CsRb3S2 (Pmc21) | an optimally tuned hybrid (PBE-based) | tuned fraction of short-range exact exchange 34.8 % | quadratic spread of the Wannier function used to tune the functional 2.77 Å²
copper aluminum dioxide (P4$_2$/mmc, #131) | r²SCAN | computed band gap E$_g$ 1.89 eV
Ti$_5$MoSb$_2$ (I4/mcm, #140) | r²SCAN | incompressibility 125 GPa
CeMg8Zn (Cm) | r²SCAN | calculated density 2.95 g/cm³ | energy relative to the most stable decomposition products 75 meV per atom | atomisation energy per atom 1.93 eV/atom | DOS(E$_F$) 0.56 per eV per atom
Zn(OH)2 (Pmn21) | HSE06 | computed band gap E$_g$ 4.17 eV
Rb2KTlF6 (Fm-3m) | r²SCAN | calculated density 4.39 g/cm³ | energy relative to the most stable decomposition products 26 meV per atom | atomisation energy per atom 3.61 eV/atom
Ba$_2$PrTaO$_6$ (C2/m, #12) | HSE06 (remark: 4f levels left out) | computed E$_g$ (direct) 5.12 eV
Cs5RbPdTe2 (I-4m2) | PBE | mean atomic volume 56.6 A^3/atom